According to r2SCAN, a Bi$_3$ScTa$_{12}$O$_{36}$(1 1 0) slab [#8] has a surface energy of 1.11 J/m2.
According to r2SCAN, LiLa(CN$_2$)$_2$ [#11] has a calculated band gap of 3.51 eV.
At the r2SCAN level, the (111) surface of L12 NbRu3 [Pm-3m] shows an adsorption energy of F by r2SCAN of -1.162 eV.
According to r2SCAN+rVV10, Mg$_3$TeSe$_2$ [#164] has a shear modulus of 42 GPa and a Young's modulus of 103 GPa.
According to r2SCAN+rVV10, MgSb2Te4 [R-3m] has a shear modulus of 20 GPa and a Young's modulus of 49 GPa.
At the r2SCAN+rVV10 level, 2H-vanadium diselenide shows a largest atomic moment of 1.05 μB, a magnetisation of 0.00 T and a lead of parallel spins over the best other order of -2 meV per magnetic atom.
According to r2SCAN, the (010) surface of Sr2Pd2Sb [C2/c] has a surface energy of 0.74 J/m2.
According to r2SCAN+rVV10, Ta$_2$PdS$_6$ [#12] has a shear modulus of 28 GPa and a Young's modulus of 70 GPa.
At the r2SCAN level, BeGeN$_2$ [#33] shows an energy of formation of -0.75 eV/atom.
At the r2SCAN level, Zn$_3$BeSe$_4$ [#215] shows a bulk modulus of 68 GPa.
At the r2SCAN+rVV10 level, a Na$_2$SrNb$_2$O$_7$(0 0 1) slab [#139] shows a surface energy of 0.58 J/m2.
At the r2SCAN level, Mn3Ga [I4/mmm] shows a volume of 14.4 Å³/atom.